When Ir(C2H4)–acac bond cleavage in Ir(C2H4)(acac)*, leaving Ir(C2H4)* and acac*, on Ir(100) (acac: acetylacetonate) is calculated with RPBE//rev-vdW-DF2 (remark: this method puts whole depositions too far uphill), the ΔE of reaction with adsorbates at infinite separation is -0.33 eV.
When the reaction HfH(cyclo[CCHCHCHCH])Cp(NH)* → HfH(cyclo[CCHCHCHCH])(Cp)* + NH* on Hf/N-terminated HfN(100) is calculated with r2SCAN+rVV10//rev-vdW-DF2 (remark: this method puts whole depositions too far uphill), the ΔE of reaction with adsorbates at infinite separation is 1.52 eV.
We ran rev-vdW-DF2//r2SCAN+rVV10 on the etch step (*Si)(*SiH)SiI2 + I2(g) → (*Si)SiI3 + *SiHI (I2 breaking the Si-Si chain bond; once the site has reacted with 1 HI) on hydrogen-terminated silicon (110) with one Si-H bond per top-layer atom (simulation cell of 1.25 nm²) (remark: not checked against measurements; other bonds change too) and found that its relative energy of the product (separated reactants = 0) is -2.56 eV.
We ran r2SCAN+rVV10//rev-vdW-DF2 on the reaction MoO2Br2* + Si* → MoO2Br* + SiBr* on Mo/Si-terminated tetragonal MoSi2(110) (remark: this method puts whole depositions too far uphill) and found that its ΔE of reaction with adsorbates at infinite separation is 0.65 eV.
We ran optB88-vdW//rev-vdW-DF2 on the dissociation of adsorbed SiH2F2 into adsorbed SiHF2 and H on the Si/Ti-terminated Ti5Si3(0001) surface (remark: not checked against measurements; the program warned about an electronic state) and found that its ΔE of reaction with adsorbates at infinite separation is -0.85 eV.
When the reaction Mo(OH)Cl4* + H* → MoCl4* + H2O* on Mo/N-terminated β-Mo2N(001) is calculated with optB88-vdW//rev-vdW-DF2 (remark: this method puts whole depositions too far uphill), the ΔE of reaction with adsorbates at infinite separation is 0.23 eV.
We ran RPBE//rev-vdW-DF2 on I atom transfer from adsorbed MoOI4 to the Si-terminated Mo5Si3(110) surface, leaving MoOI3* (remark: this method puts whole depositions too far uphill) and found that its ΔE of reaction with adsorbates at infinite separation is -1.24 eV.
When the reaction O-H* + O-B(NMe2)2* → (O)2B(NMe2)* + HNMe2 (later ligand exchange; following O-H* + B(NMe2)3 → O-B(NMe2)2* + HNMe2; the grafted B is bonded to one O of the surface) on a-SiO2 at a surface coverage of 4.1 OH/nm² (in-plane supercell area of 1.45 nm²) is calculated with HSE06-D3(BJ)//r2SCAN+rVV10 with a CCSD(T) cluster correction (remark: not checked against measurements; one patch of a glass that a learned potential made), the ΔE_rxn (to separated products) is 0.23 eV, the surface reaction energy before desorption of the gaseous product is -0.35 eV and the E_des of the gas-phase product is 0.59 eV.